Sc3Pt2Sn3 (P-62m), (10-10) surface, 12.8 Å film by SOGGA → density of states within about 0.2 eV of the Fermi level 0.523 states/eV per atom
AsGa$_{2}$In$_{3}$P$_{4}$ (Cm, #8) by DFT-r2SCAN → lattice constant a 13.46 Å, lattice constant b 4.065 Å, lattice constant c 9.997 Å